Computed values

According to r2SCAN+SOC, a Nb-for-Ti substitution (site 3 of 4) in Ti4ZnGa11 (P4mm) (doped with 25% niobium) has a density of states within about 0.4 eV of the Fermi energy of 0.273 states/eV per atom.
According to DFT-HSE06, the (010) surface of In2GaAlSe6 (C2/c) (8.2 Å film) has a nearest-neighbor distance averaged over all atoms of 2.465 Å, a slab thickness d between the centres of the outermost atoms of 5.793 Å and a minimum atomic pair distance r_min of 2.397 Å.
At the DFT-PBEsol level, the (100) surface of La2Ru2Al (Immm) (6.0 Å film) shows a specific surface energy of 1.31 J m-2.
According to AM05, a neutral Hf vacancy defect in HfPt6Ag (P4/mmm) (32-atom supercell) has a density of states within about 0.4 eV of the Fermi energy of 0.876 states/eV per atom.
At the MACE-MPA-0 (machine-learned potential) level, a neutral Al vacancy (6-fold site) in Sr5Al5Sn (P-6m2) (44-atom cell, from the pure elements) shows a defect formation enthalpy ΔHf of 1.45 eV.
According to vdW-DF-cx, a nanosheet of CaMgP2Se6 (R3) (N = 3 layers) has a hole conductivity effective mass (directional harmonic mean) of 0.821 m₀.
At the DFT-r2SCAN level, La substituting for Y in double perovskite Ba2YSbO6 (Fm-3m) (1 in 4) shows a substitution energy of 1.25 eV.
At the PBEsol+D3 level, a N-for-O substitution in KAlC2O6 (R-3) (doped with 16.7% nitrogen) shows a net magnetic moment of the simulation cell (spin only) of 1 μ_B and a maximum spin magnetic moment on a single atom of 0.300 μ_B.
At the DFT-HSE06 level, Y2CuTe (Cmcm) shows a density of states within about 0.2 eV of the Fermi energy of 0.418 states/eV per atom.
According to rVV10, a neutral O vacancy (next to 4 Bi) in BaBi4O6Br2 (I4/mmm) (26-atom cell) has a density of states within about 0.4 eV of the Fermi energy of 0.281 states/eV per atom.
According to DFT-r2SCAN, the (110) surface of Ti6C5 (C2/m) (13.1 Å film) has a specific surface energy of 2.92 J m-2.
At the DFT-HSE06 level, a neutral Cl vacancy defect in a sheet of TeAsCl (36-atom supercell) (remark: doubtful) shows an ionisation energy of 5.79 eV.
According to DFT-PBEsol, Y3Sb2Se (P-3m1) has a formation energy of -1.43 eV per atom.
At the TM level, SrPtIn(010) (Pnma) (slab thickness = 6.8 Å) shows a density of states within about 0.2 eV of the Fermi energy of 0.520 states/eV per atom.
According to DFT-HSE06, CsLaTe2(11-20) (R3m) (slab thickness = 4.7 Å) has an electron affinity (EA) of 2.26 eV.
At the MS-PBEl level, the (11-20) surface of HgP2 (Cm) (8.3 Å film) shows a theoretical E_gap of 0.00 eV.
At the DFT-r2SCAN level, the (11-20) surface of Pb3CdTe4 (R-3m) (11.2 Å film) shows an ionisation energy of 4.93 eV.
According to DD-RSH-CAM, a neutral Ba vacancy in Ba2LaFeO6 (Fm-3m) (30-atom cell) (remark: not the ground state; doubtful) has a theoretical widest gap in the density of states around EF of 1.021 eV.
According to PBEsol0, Mg25Sn2Te27 (Cm) (small pair separation) (remark: doubtful: it includes the strain energy of another functional's geometry) has a pair association energy (negative favors association) of -0.038 eV.
According to PBEsol+SOC, Mg3VRh4 (P4/mmm) has a net magnetization of 0.04 μB/atom.
At the r2SCAN+D3(BJ) level, Ti2TaAl3 (Cmmm) shows a density of states within about 0.4 eV of the Fermi energy of 0.609 states/eV per atom.
According to MVS, ZrTiPd(101) (P4/mmm) (slab thickness = 12.2 Å) has a density of states within about 0.2 eV of the Fermi energy of 0.902 states/eV per atom.
At the PET-OMAD-S (machine-learned potential) level, the (001) surface of Ti2TaGe6 (C222) (13.5 Å film) shows a specific surface energy of 1.54 J m-2.
At the rVV10 level, Nb2WSe2S4 (Cm) shows a formation energy of -0.86 eV per atom.